Simulation summary

tetragonal PtCuAl2 (I-4m2) was studied in GGA-PBEsol, where its stiffness matrix element C13 equals 114.7 GPa, its stiffness matrix element C33 equals 266.4 GPa, its stiffness matrix element C44 equals 69.61 GPa, its direction-averaged Drude plasma frequency equals 5.985 eV, its intraband plasma energy for polarisation parallel to the basal plane equals 6.601 eV and its intraband plasma frequency ω_p (E ∥ c) equals 4.506 eV.
Within GGA-PBEsol, tetragonal Au2CuIn (I4/mmm) is found to have a stiffness matrix element C13 of 137.1 GPa, a stiffness matrix element C33 of 152.2 GPa, a stiffness matrix element C44 of 40.45 GPa, a direction-averaged Drude plasma frequency of 8.874 eV, an intraband plasma energy for polarisation parallel to the basal plane of 8.714 eV and an intraband plasma frequency ω_p (E ∥ c) of 9.186 eV.
tetragonal ScZrIn (I4mm) was studied in GGA-PBEsol, where its stiffness matrix element C13 equals 78.04 GPa, its stiffness matrix element C33 equals 99.36 GPa, its stiffness matrix element C44 equals 85.03 GPa, its Poisson's ratio (Voigt–Reuss–Hill average) equals 0.296, its longitudinal wave velocity of the polycrystalline aggregate equals 4.709 km s⁻¹ and its polycrystalline transverse sound velocity equals 2.535 km s⁻¹.
Within GGA-PBEsol, tetragonal Ni2CuIn (I4/mmm) is found to have a stiffness matrix element C13 of 149.3 GPa, a stiffness matrix element C33 of 202.2 GPa, a stiffness matrix element C44 of 93.89 GPa, a direction-averaged Drude plasma frequency of 5.982 eV, an intraband plasma energy for polarisation parallel to the basal plane of 5.123 eV and an intraband plasma frequency ω_p (E ∥ c) of 7.408 eV.